DFT results

* initially bare NiSi(010), in the setting Pnma, whose b is the shortest axis, after adsorbing 14.2 N per nm², 1.13 nm² cell: r2SCAN+rVV10 (remark: a rebuilt layer, which a real surface needn't reach; from a provisional projection; the starting surface has a lower form) mean N–Ni bond ICOHP for added N coordinated by 1 Ni and 2 Si atoms -2.15 eV, ICOBI N–Ni bond order averaged over added N with 1 Ni and 2 Si neighbors 0.32, ⟨ICOHP⟩_N–Si for added N bonded to 1 Ni and 2 Si -9.26 eV, ICOBI N–Si bond order averaged over added N with 1 Ni and 2 Si neighbors 0.95